[r2SCAN+rVV10] otherwise H-covered Ge(001)-2×1, reaction SiH2Cl* + H* → SiH2* + HCl(g) (elimination from an adsorbed fragment; the group's Cl leaves with the other site's H) at neighbouring atoms of two dimers in one row (Ge-SiH2Cl and Ge-H), 2.56 nm² cell (remark: not checked against measurements; the path's product lies well above the lowest): reverse barrier (from the adsorbed products) = 0.05 eV, overall barrier (largest rise from any state to a later one, desorption included) = 3.01 eV
[optB88-vdW//rev-vdW-DF2] zinc-blende copper(I) chloride (space group F-43m) (remark: not checked against measurements; has imaginary modes): harmonic enthalpy of formation at 298 K (from solid Cu and Cl2 gas at 1 bar) = -0.555 eV/atom
[r2SCAN+rVV10] non-crystalline HfF4, reaction Hf* + 4 F* + 2 Si(CH3)3(OCH3)(g) → Hf vacancy + HfF2(OCH3)2(g) + 2 SiF(CH3)3(g) at a top Hf atom (originally bonded to 6 F), 1.39 nm² slab cell (remark: this method missed its lab check on which materials etch; one site of one small amorphous model): overall reaction energy per atom removed = 2.71 eV
[r2SCAN (VASP)] InP (space group F-43m), Si on In's site at the intrinsic stacking fault on (111), charge +1, relative to its site in the bulk on the polar fault's lower-energy side (remark: not checked against measurements; uncertain by about 0.005 eV from the potential step across the fault): site energy (0.4 Å from the fault's middle towards the cation face, in hexagonal stacking) = 0.033 eV, site energy (3.0 Å from the fault's middle towards the anion face, in hexagonal stacking) = 0.062 eV, site energy (3.9 Å from the fault's middle towards the cation face, in cubic stacking) = -0.007 eV, site energy (10.7 Å from the fault's middle towards the cation face, in cubic stacking) = 0.000 eV
[ωB97M-V//ωB97X-D3(BJ) (ωB97X-V for some structures)] the gas-phase ligand exchange WOCl4 + AlH3 → WH(O)Cl3 + AlH2Cl: Eckart tunneling factor at the highest transition state (100 °C) = 1, Eckart tunneling factor at the highest transition state (200 °C) = 1, Eckart tunneling factor at the highest transition state (300 °C) = 1, Eckart tunneling factor at the highest transition state (400 °C) = 1
[a collision-limit estimate on PBE0-D3(BJ)] gas-phase reaction [ZnH(NMe2)]2 → 2 ZnH(NMe2) (remark: not checked against measurements): log10 of an upper bound on the high-pressure rate constant in s⁻¹ (200 °C) = 4.1, log10 of an upper bound on the high-pressure rate constant in s⁻¹ (300 °C) = 6.6, log10 of an upper bound on the high-pressure rate constant in s⁻¹ (400 °C) = 8.3
[r2SCAN on r2SCAN+rVV10 geometries] amorphous Zr2Al2O7, reaction Zr-O + HF → Zr-F + H-O of one molecule with one Zr-O bond, mean over 2 typical bonds (remark: the same calculation in r2SCAN+rVV10 missed its lab check on reaction energies; a learned potential made the glass; the search is unsure in glasses with a metal; many such bonds gave no path; at some sites the attacked bond doesn't fully break): reaction energy (from the free gas and the empty glass, negative if favourable) = 0.38 eV
[transition-state theory on ωB97M-V//PBE0-D3(BJ)] gas-phase reaction RhI3 + NH3 → RhI2(NH2) + HI (remark: not checked against measurements; the saddle lies below the separated products; a ground state's spin is unsure; the barrier from the reactants' complex may be much higher): log10 of the rate per molecule in s⁻¹ under 100 Pa of the co-reactant (200 °C) = -3.6, log10 of the rate per molecule in s⁻¹ under 100 Pa of the co-reactant (300 °C) = -2.4, log10 of the rate per molecule in s⁻¹ under 100 Pa of the co-reactant (400 °C) = -1.5
[optB88-vdW on rev-vdW-DF2 geometries] clean W(110) single-crystal surface, ordered monolayer of the alkyne C20H38 (R-C≡CH → RCC* + ½ H2, R = octadecyl), 3.54 × 10¹⁴ molecules/cm², 1 per cell (remark: not checked against measurements): reaction energy per molecule (from the uncoated surface and the gas, negative if favourable) = -5.67 eV
[harmonic transition-state theory on r2SCAN+rVV10//rev-vdW-DF2] Al–F bond scission on Al-terminated Al3Ta(110) (*Al(CH3CH(CH2)CH3)F2 → *Al(CH3CH(CH2)CH3)F + *F) (remark: the same calculation in rev-vdW-DF2 missed its lab check on barriers): log10 of the forward rate constant in s⁻¹ (200 °C) = 4.0, log10 of the forward rate constant in s⁻¹ (300 °C) = 5.6, log10 of the forward rate constant in s⁻¹ (400 °C) = 6.8, log10 of the backward rate constant in s⁻¹ (300 °C, per site at unit coverages) = 12.3, log10 of the reaction probability per collision from the gas (300 °C) = 0.0
[rev-vdW-DF2] clean (0001) facet of α-phase Al2O3, ordered monolayer of the alcohol C4H10O (R-OH → RO* + H*, R = butyl, H* on a surface anion), 5.11 × 10¹⁴ molecules/cm², 1 per cell (remark: this kind of calculation missed its lab check): monolayer thickness (from the uncoated surface's top atom to the molecules', not counting H) = 6.4 Å
[RPBE//rev-vdW-DF2] CO(ad) → C(ad) + O(ad) on Rh(111) (CO precoverage: 6.0 nm⁻²), slab cell with a surface area of 1.01 nm²: activation barrier from the adsorbed reactant = 3.23 eV, reverse activation barrier from the separately adsorbed products = 1.57 eV, energy of the transition state relative to the gas-phase reactant = 1.86 eV, energy of the transition state less that on the clean surface, both relative to the gas = 0.40 eV
[GGA-PBEsol] hydroxylated (101) face of α-cristobalite SiO2 with 4.9 OH nm⁻² present as single silanols, band of the antisymmetric deformation of CH3 bonded to O (6 modes per cell) at the reacting site after the step O-H* + Hf(OMe)4 → O-Hf(OMe)3* + MeOH, 1.6 nm² per periodic cell (remark: such values missed their lab check in r2SCAN+rVV10; the product may have lower forms): harmonic wavenumber (intensity-weighted mean) = 1423 cm-1
[r2SCAN on r2SCAN+rVV10 geometries] clean (110) surface of RuAl, C atom (in C14H17Ru; bonded to 3 H and C; one of 2 alike) of reacted Ru(EtCp)2 (split into C14H17Ru (on Al and Ru) and H (on Ru)), coverage = 1.00/nm2 (remark: other products may be lower): Bader charge of C (ground state) = -0.03 e, range of the initial-state C 1s shifts over the like atoms (highest less lowest) = 0.31 eV
[HSE06 ΔSCF on r2SCAN geometries] amorphous In-Ga oxide (In:Ga = 3:1), hydroxyl's O at an O vacancy holding two H (charge +2) (remark: a learned potential made the glass; without the cell's charged background, about 0.2 eV higher per unit of positive charge; some sites include a lasting rearrangement of the glass): core-level O 1s binding-energy shift (relative to its element's mean in the defect-free film, mean over 4 sites) = 1.74 eV, core-level O 1s binding-energy shift (relative to its element's mean in the defect-free film, lowest of 4 sites) = 1.35 eV, core-level O 1s binding-energy shift (relative to its element's mean in the defect-free film, highest of 4 sites) = 2.42 eV
[B2GP-PLYP-D3(BJ)//ωB97X-D3(BJ)] gaseous Me2S, name: dimethyl sulfide: vertical ionization energy = 8.62 eV, adiabatic ionization energy = 8.52 eV
[ωB97X-D3(BJ)] gaseous SbH2Cl⁻, doublet, anion of: chlorodihydridoantimony: Sb-H distance (center to ligand) = 1.705 Å, Sb-Cl distance = 2.927 Å, Cl-Sb-H angle = 86 degrees, H-Sb-H angle = 92 degrees
[PBE0-D3(BJ)//ωB97X-D3(BJ)] gas-phase dissociative electron attachment e⁻ + HfMeF → HfMe⁻ + F (remark: not checked against measurements; the spin-orbit correction may lower a closed shell slightly too much): thermochemical threshold energy at 0 K = 6.47 eV
[DD-PBE0] interstitial O in amorphous In-Ga-Zn oxide (In:Ga:Zn = 10:1:1), at a site where it rests at charge 0 as a peroxide ion, with O bonded to In at 2.18 Å, In at 2.26 Å, and O bonded to In at 2.16 Å, In at 2.22 Å (remark: a learned potential made the glass; not checked against measurements, and a related check on crystals missed; a single hole may be bound too weakly; one site in one model): effective correlation energy U = -0.64 eV
[r2SCAN on PBEsol geometries] LiAl (space group Fd-3m), randomly placed Li atoms on Al sites, 6.2 per 100 lattice sites, or 12% of the Al sites: density of states at the Fermi level = 0.17 states/(eV atom)
[r2SCAN with HSE06 band edges] corundum-type gallium(III) oxide, N substitutional on O (N_O) (remark: such peaks were too low in GaN; this method missed its lab check on levels): emission peak if radiative (electron capture at charge 0) = 1.20 eV
[PBEsol on rescaled r2SCAN geometries] CuAl2 (copper dialuminide) (space group I4/mcm), freestanding 1.84-nm-thick (110)-oriented thin film, 17 atomic planes, both surfaces truncated at the Al plane 1.35 Å above the next Al plane, ordered array of 4.9 O adatoms per nm² on the upper surface (remark: not checked against measurements): adsorption energy per O atom (against ½ O2, negative if bound, without zero-point energy) = -4.16 eV
[B2GP-PLYP-D3(BJ)//ωB97X-D3(BJ)] electron-induced heterolytic dissociation CF3COOH → CF3⁻ + HOCO⁺ in the gas phase, parent molecule: trifluoroacetic acid (remark: not checked against measurements): thermochemical threshold energy at 0 K = 10.07 eV
[DFT-LDA] polar orthorhombic (Pca21) HfO2 with Ce on 12.5% of the cation sites, stress-free, one quasi-random Hf28Ce4O64 cell, lowest unconstrained path found for polarization reversal in 32 formula units (remark: not checked against measurements; its saddle is one of uniform reversal): switching barrier = 45.9 meV per formula unit